| crystal | space group | system | method | remark | result |
|---|---|---|---|---|---|
| interstitial O in amorphous InGaZnO4 | - | at a site where it rests at charge 0 as a peroxide ion, with O bonded to Ga at 1.94 Å, In at 2.21 Å, and O bonded to In at 2.10 Å, Zn at 2.17 Å | HISS | a learned potential made the glass; not checked against measurements, and a related check on crystals missed; one site in one model | (0/−2) level's depth below the conduction band minimum 1.71 eV; (0/−2) level relative to the valence band maximum 1.56 eV |
| wolfram | Im-3m, #229 | - | DFT-r2SCAN | not checked against measurements | PDOS_W-s(E_F)/ΣPDOS(E_F) 3 %; W-p fraction of the projected DOS at the Fermi energy 11 %; W d-orbital share of the PDOS at E_F 86 % |
| perovskite BaTiO3 with 2 Nb for Ti and 1 Ba vacancy in 8 formula units | - | lowest arrangement found, stress-free, space group Cm, pseudocubic axes a ≤ b ≤ c | PBEsol on r2SCAN+rVV10 geometries | this method missed its lab check | electronic dielectric constant along a 5.84; high-frequency dielectric constant along b 5.84; optical dielectric constant along the c axis 5.88 |
| the gas-phase dissociative electron attachment e⁻ + IrO2Br2 → IrOBr2⁻ + O | - | - | r2SCAN-D4//ωB97X-D3(BJ) | not checked against measurements | thermodynamic threshold (T = 0 K) 1.05 eV |
| RuAl(110) (clean surface) | - | surface Ru atom (bonded to 6 Al and 4 Ru, and to 3 C of the adsorbate; 0.2 Å above the adsorbate-free surface's top heavy atom) beside reacted MgCp2 (split into C5H5Mg (on Al and Ru) and C5H5 (on Ru)), surface concentration Γ = 1.00 nm⁻² | PBEsol ΔSCF on r2SCAN+rVV10 geometries | its lab check passed, but had no case like this; its calibration, in a metal, may not carry over; other products may be lower | Ru 3d5/2 XPS peak position on a Fermi-referenced binding-energy scale calibrated with one measured line 279.29 eV |
| single Co adatom on 1 ML pseudomorphic Al/Ru(0001) | - | - | RPBE | the same calculation in r2SCAN+rVV10 missed its lab check on metal adatoms; functionals disagree on its spin; the added element's arrangement is assumed | atomic adsorption energy with respect to the isolated atom (negative means binding) -3.254 eV |
| GaRu | Pm-3m, #221 | [001](110) slip | PBEsol on r2SCAN geometries | not checked against measurements | unstable stacking energy, atoms relaxed only perpendicular to the fault plane 847 mJ/m² |
| halite-type Al0.83Sc0.17N with lutetium replacing 16.7% of the host cations | - | stress-free, Al32Sc8Lu8N48 SQS supercell, one configuration | DFT-PBEsol | not checked against measurements | a lattice parameter 4.267 angstrom |